Calculated properties

When lithium chromium nickel oxide (Li5CrNi4O10) (No. 166) is calculated with PBE+U, the highest spin moment of any atom is 2.930 μ_B.
When silver manganese oxide (Ag6MnO4) (No. 137) is calculated with PBE+U, the highest spin moment of any atom is 4.500 μ_B.
When zincochromite (ZnCr2O4) ((001) biaxial strain, ε = -2.4%) is calculated with DFT (PBEsol) (remark: not the ground state), the highest spin moment of any atom is 2.373 μ_B, the strain-induced change in total energy is 9.694 meV per atom and the average of the two in-plane principal stresses (tension taken as positive) is -6.465 GPa.
Experimentally, unstrained Co3O4 (spinel, Fd-3m) has an ordered moment of 3.4 μB (for Co, neutron diffraction). When spinel Co3O4 ((111) biaxial strain, ε = +1.6%) is calculated with DFT (PBEsol), the highest spin moment of any atom is 2.198 μ_B and the average of the two in-plane principal stresses (tension taken as positive) is 5.523 GPa.